Simulation summary

Within HISS, the (0001) surface of Ba3 Ca1 Sr3 (#176) (13.7 Å thick film) (remark: doubtful: it includes the strain energy of another functional's geometry) is found to have a surface energy γ of 0.34 J/m².

Within HSE12s, the (100) surface of Ba1 Ca1 Cd1 Sb2 (#36) (9.4 Å thick film) (remark: doubtful: it includes the strain energy of another functional's geometry) is found to have a surface energy γ of 0.68 J/m².

The Mn(Sb) defect (site 1 of 3) in Sb1 Te1 (#164) (substituted fraction x = 1/18) was studied in r2SCAN+D3(BJ) (remark: doubtful), where its substitution energy equals -0.76 eV.

Within HSE06+D3(BJ), the Ga(Sn) defect (site 1 of 2) in S4 Sn1 Zr1 (#1) (substituted fraction x = 1/4) is found to have a substitution energy of 1.05 eV.

Within hybrid DFT (HSE06), the Va(Cl)^× defect in Bi1 Cl1 O2 Sr1 (#11) (30 atoms/cell) is found to have a mean outward relaxation of the nearest neighbours around the defect of -0.004 Å and a max. displacement of host atoms of 0.086 Å.

Within hybrid DFT (HSE06), Ag1 Al1 Te2 (#31) is found to have a calculated VBM–CBM gap of 0.65 eV. As measured, Ag1 Al1 Te2 (chalcopyrite, I-42d) has a band gap of 2.2 eV.

PtAu5Zn2 (R-3m) (far pair) was studied in DFT (r2SCAN), where its average DOS within approximately ±0.4 eV of the Fermi level equals 0.332 states/eV per atom.

Within optB88-vdW, F6 Ge1 Sr1 (#166) is found to have a bulk modulus B_0 of 68 GPa.

Within hybrid DFT (HSE06), the (110) surface of H1 N1 Sr1 (#107) (10.6 Å thick film) is found to have a calculated direct band gap of 1.879 eV.

The H(i)^× defect in Cd1 Mg1 Te10 Zn8 (#1) (40 atoms/cell) was studied in hybrid DFT (HSE06) (remark: doubtful), where its calculated largest energy gap near the Fermi level equals 1.335 eV.

Al substituting for Mg in MgLa4Zn (P4/mmm) (1 in 4) was studied in HISS, where its average DOS within approximately ±0.4 eV of the Fermi level equals 0.987 states/eV per atom.

Within DFT (r2SCAN), HgZnS2 (I-42d) is found to have a bulk modulus B_0 of 68 GPa.